Calculations on Os2SrO6 (P-31m, No. 162) with r2SCAN+D3(BJ) yield a volume per atom of 13.7 A^3/atom.
Calculations on the L12 AlPt3(311) surface (3.5 Å film) with r2SCAN+rVV10 (remark: doubtful: the cells may differ in a second way, such as a distortion that only some of them made, so their differences needn't come from the stated change) yield a surface energy per unit area of 2.42 J/m2.
Calculations on Si replacing Al (site 1 of 3) in Al3In3NP5 (P3m1, No. 156) (1 in 9) with MS-B86bl (remark: doubtful) yield a substitution energy E_sub of 1.35 eV.
With AK13, we obtain for Ga4Ag4Se7S (P1, No. 1) a computed band gap Eg of 1.62 eV.
With rMS-RPBEl, we obtain for Al5NP3As (Imm2, No. 44) an enthalpy of formation of -0.59 eV atom⁻¹.
Calculations on Fe replacing Mo (next to 3 S and 3 Se) in MoSSe (P3m1, No. 156) (1 in 12) with rev-vdW-DF2 yield a cell spin magnetic moment of 2 μB and a largest on-site spin moment of 1.739 μB.
Calculations on Ta5Si (Cmmm, No. 65) with DFT-r2SCAN yield a DOS near EF (about ±0.4 eV) of 0.732 states/eV per atom.
With PBEsol+D3(BJ), we obtain for I replacing Se (site 2 of 3) in Ga3InTeSe3 (P3m1, No. 156) (1 in 12) (remark: doubtful: it includes the strain energy of another functional's geometry) a substitution energy E_sub of 0.65 eV.
With vdW-DF2, we obtain for the NbTa2AsP2(110) surface (Amm2, No. 38) (9.5 Å film) a work function of 4.78 eV.
Calculations on V3GaN (Cmcm) with PBEsol+DMFT yield a highest long-lived on-site d-electron moment in the paramagnetic (PM) phase of 0.272 μB, a maximum instantaneous local moment of a d shell of 1.872 μB and an effective mass enhancement of 1.373.
Calculations on Ba replacing Rb (site 2 of 2) in Rb2Po3 (Cc, No. 9) (1 in 12) with DFT-HSE06 yield a computed ε(lowest unoccupied) − ε(highest occupied) of 0.000 eV.
With MACE-MPA-0 (machine-learned potential), we obtain for W4Pt5Cu (P4/mmm) (remark: without LO-TO splitting) a highest phonon wavenumber at q = 0 (without LO–TO splitting) of 193 cm-1.
With SCAN+rVV10, we obtain for a neutral Mo vacancy (site 3 of 4) in Mo4SSe5Te2 (P3m1, No. 156) (36-atom cell, from the pure elements) (remark: doubtful: it includes the strain energy of another functional's geometry) a formation energy of 5.47 eV.
With DFT-r2SCAN, we obtain for WZr2Si2 (P4/mbm, No. 127) a DOS near EF (about ±0.4 eV) of 0.344 states/eV per atom.
With optPBE-vdW, we obtain for the Nb2B3(001) surface (Cmcm, No. 63) (6.2 Å film) (remark: doubtful: it includes the strain energy of another functional's geometry) a surface energy per unit area of 3.15 J/m2.
Calculations on Zr2IrCo (Cmcm) with MACE-MPA-0 (machine-learned potential) yield an enthalpy of formation of -0.55 eV atom⁻¹.